First-principles data

formula	symmetry	case	method	remark	result	expt.
Zn2Pd2Y3Li	R-3m	on the lattice of LiY3Pd2Cd2	DFT-PBE	-	⟨d_NN⟩ 2.848 angstrom; average distance from the Zn site to its 7 nearest neighbors 2.819 angstrom	-
ordered Ge0.5Si0.5O2	Cmmm	+2% biaxial strain in the (001) plane	DFT-PBEsol	-	ΔE vs. the undeformed cell 8.383 meV/atom; average of the two in-plane principal stresses (tension taken as positive) 7.814 GPa	-
NiVAsO6	Cc	-	hybrid DFT (HSE06)	-	calculated band gap 3.5 eV	-
VHf3C2N2	R3m	-	DFT (r2SCAN)	-	volume 11 A^3/atom	-
ZrS2	P-3m1	-	PBE+D3(BJ)	-	volume 22 A^3/atom	-
Co2Ti2Ba2As4O	I4/mmm	-1.2% biaxial strain in the (001) plane	CHGNet 0.3.0 (machine-learned potential)	-	ΔE vs. the undeformed cell 1.794 meV/atom; average of the two in-plane principal stresses (tension taken as positive) -1.187 GPa	-
EuZnAlP2	Cm	-	DFT-PBE	-	volume 20 A^3/atom	-
BaLiB3S6	Cc	+3% biaxial strain in the (001) plane, other dimensions held	DFT-PBE	-	ΔE vs. the undeformed cell 7.427 meV/atom; average of the two in-plane principal stresses (tension taken as positive) 1.642 GPa	-
RuMoRbAs2	I-4m2	+0.8% uniaxial strain along [110]	DFT-PBEsol	-	N(E) within ~0.2 eV of E_F 0.607 states/eV per atom	-
SnNbSr2O6	P4/mmm	-	SevenNet-l3i5 (machine-learned potential)	-	ΔE_f -2.5 eV per atom	-
Al8AsPSb6	Amm2	-	hybrid DFT (HSE06)	-	calculated band gap 1.4 eV	-
B2 RuSc	Pm-3m	-	DFT-PBE	-	a-axis lattice constant 3.209 angstrom; ρ 7.337 g/cc; ⟨d_NN⟩ 2.779 angstrom; minimum first-shell coordination distance d_min of Ru 2.779 angstrom; longest Ru–neighbour distance in the first coordination sphere 2.779 angstrom	a = 3.203 Å (CsCl type), density = 7.4 g/cm³ (B2)
CdZnHg2Te4	P-42m	-	CHGNet 0.3.0 (machine-learned potential)	-	volume 35 A^3/atom	-
cubic TiBaO3	-	+5.4% shear strain between [110] and [001]	DFT (LDA)	doubtful	hole conductivity effective mass (directional harmonic mean) 0.562 m_0	-
TiV4Si3	I4/mcm	-1.5% biaxial strain in the (001) plane	SevenNet-0 (machine-learned potential)	-	ΔE vs. the undeformed cell 7.247 meV/atom; average of the two in-plane principal stresses (tension taken as positive) -6.038 GPa	-
Hf2GeNbO8	Amm2	on the lattice of Hf2ZrNbO8	DFT-PBEsol	-	N(E) within ~0.4 eV of E_F 0.111 states/eV per atom	-
ordered PbS0.75Se0.25	R-3m	-	DFT-PBEsol	-	volume 26 A^3/atom	-
RuLaSrBaO6	R3	-4.5% biaxial strain in the (0001) plane	HSE06@PBE	-	magnetization M 0.3 μB per atom	-
NbHfSn2O6	Fm-3m	-	MACE-MPA-0 (machine-learned potential)	without LO-TO splitting	highest optical phonon frequency at Γ 713 cm^-1	-
V2NbTaO10	Pm	+2.4% biaxial strain in the (100) plane	PET-OMAD-S (machine-learned potential)	-	ΔE vs. the undeformed cell 13.80 meV/atom; average of the two in-plane principal stresses (tension taken as positive) 6.169 GPa	-
Sn2Ge2SSe3	Pm	-	PBEsol0	-	calculated band gap 1.7 eV	-
FeLiCs4Br8	P4/mmm	+4.5% biaxial strain in the (001) plane	DFT-PBE	-	magnetization M 0.2 μB per atom	-
NbSe2	-	free-standing 2D crystal, -2.4% biaxial strain in its plane	DFT-PBE	without LO-TO splitting	highest optical phonon frequency at Γ 301 cm^-1	-
In6AlAs7	Cm	-	PBEsol+D3	doubtful: it includes the strain energy of another functional's geometry	ΔE_f -0.2 eV per atom	-
BaBPF10	P-62m	+1.5% biaxial strain in the (0001) plane	DFT-PBEsol	doubtful: the differences between the cells may be largely numerical noise or rounding	electron effective mass 0.71 m_0	-
NiRuGeSi	Pm	-	MS2	doubtful	N(E) within ~0.2 eV of E_F 0.182 states/eV per atom	-
NbTa4TiC6	Cm	-	PET-OMAD-S (machine-learned potential)	-	G_Hill 156.7 GPa; polycrystalline Young's modulus (Hill) 398.2 GPa; ν_H 0.270; longitudinal acoustic velocity (polycrystalline average) 6.441 km/s; polycrystalline shear wave velocity 3.613 km/s; Debye temperature (elastic) 541.6 K	-
CsTe2O6	Fd-3m	on the lattice of CsSe2O6	DFT-PBE	-	N(E) within ~0.4 eV of E_F 0.095 states/eV per atom	-
As2SeTe2	R3m	-	PBE+D3(BJ)	-	bulk modulus K 51 GPa	-
CaCu5-type LaNi5	P6/mmm	-	DFT (r2SCAN)	-	calculated band gap 0.0 eV	band gap = 0 eV (Haucke compound, a metal, no gap)
VTi2Zr2N5	R-3m	-	DFT-PBEsol	-	ΔE_f -1.7 eV per atom	-
ordered Mg0.5Zn0.5O	R-3m	-0.75% uniaxial strain along [0001]	DFT-PBEsol	-	avg. transverse strain ε_T 0.183 %	-